Crystal  Case  Method  Remark  Gibbs free energy increase at 25 °C between the two points that define the ωB97M-V barrier [kJ mol⁻¹]
aqueous-phase oxidation of Si(GeH$_{3}$)(OH)$_{2}$-GeH$_{3}$ (a model cluster for SiGe) with H$_{2}$O$_{2}$ at the Si-Ge bond  stepwise oxidative pathway, 1 M etchant, 3 added explicit waters  B3LYP-D4/C-PCM  this method missed its lab check; ωB97M-V's barriers for Ge and SiGe are far above those from measured etch rates  84.0